First-principles data

1. ordered In0.5Ga0.25Al0.25As0.5P0.5 in Pmm2, superlattice period 1 + 1: PBE mean distance from P to its 4 nearest neighbours 2.502 Å
2. MgGeAsP in I2_12_12_1, superlattice period 1 + 1: r2SCAN mean distance from P to its 4 nearest neighbours 2.448 Å